{"compound": "Si(100)-(2×1) with F-saturated dimers (1 F on each dimer Si)", "system": "one impact of a neutral 15 eV Ar atom, incident along the normal, aimed at a point 0.1 Å from the highest Si atom, on a line that passes 0.59 Å from F 1.5 Å above the top and 0.10 Å from Si at the top, slab at 0 K, depths below the host's highest atom, negative above it", "method": "r2SCAN molecular dynamics", "remark": "one trajectory, not a mean", "instantaneous slab kinetic energy (t = 1.3 fs) [eV]": 0.00, "instantaneous slab kinetic energy (t = 8.9 fs) [eV]": 0.00, "instantaneous slab kinetic energy (t = 16.7 fs) [eV]": 0.09, "instantaneous slab kinetic energy (t = 23.7 fs) [eV]": 2.00, "instantaneous slab kinetic energy (t = 25.8 fs) [eV]": 3.49, "instantaneous slab kinetic energy (t = 40.1 fs) [eV]": 9.66}
{"compound": "bare Pt(111)", "system": "one impact of a neutral 6.8 eV Xe atom, incident at 30° from the normal, on a line that passes 0.39 Å from Pt at the top and 0.99 Å from Pt 2.3 Å below the top, slab at 0 K, depths below the host's highest atom, negative above it", "method": "r2SCAN molecular dynamics", "remark": "one trajectory, not a mean", "instantaneous slab kinetic energy (t = 1.3 fs) [eV]": 0.00, "instantaneous slab kinetic energy (t = 24 fs) [eV]": 0.00, "instantaneous slab kinetic energy (t = 44.4 fs) [eV]": 0.00, "instantaneous slab kinetic energy (t = 65 fs) [eV]": 0.00, "instantaneous slab kinetic energy (t = 87 fs) [eV]": 0.15, "instantaneous slab kinetic energy (t = 97.5 fs) [eV]": 0.99}